Calculated properties

Li₄TiO₄ (lithium orthotitanate) (Cmcm) by HSE06 hybrid DFT -> net spin moment 0.00 Bohr magnetons per atom
Rb₇CuF₉ (C2/m) by r2SCAN meta-GGA -> maximum magnetic moment on an individual atom 0.70 μ_B, saturation magnetic polarisation Js 0.00 T, ferromagnetic stabilization energy relative to the lowest competing magnetic order -89 meV per magnetic atom
LiCuFeF6 (Pc) by r2SCAN+U -> calculated direct band gap 1.19 eV
TmLuO₃ (R32) by DFT (PBEsol) -> volume 13.5 Å³/atom